According to HSE12, Lu substituting for Y (6-fold site) in Y3CuO6 [P-1] (1 in 9) (remark: doubtful) has a theoretical largest Eg near the Fermi energy of 2.817 eV.
According to WC, a neutral Sc-on-Y antisite in Y3Sc2Al3O12 [Ia-3d] (80-atom cell) has a theoretical largest Eg near the Fermi energy of 4.024 eV and a theoretical HOMO-LUMO gap of 4.024 eV. Experiment gives undoped Y3Sc2Al3O12 (garnet, Ia-3d) a band gap of 6.0 eV (298 K).
According to vdW-DF, Sn substituting for Bi (next to 3 Se and 3 Te) in BiSbSeTe2 [Cm] (1 in 6) has a theoretical largest Eg near the Fermi energy of 0.442 eV and a theoretical HOMO-LUMO gap of 0.000 eV.
At the DFT-r2SCAN level, the point defect V(I) (q = 0) in hexagonal CaSrNI [P6_3mc, #186] (32-atom host supercell) shows a theoretical largest Eg near the Fermi energy of 0.950 eV and a theoretical HOMO-LUMO gap of 0.090 eV.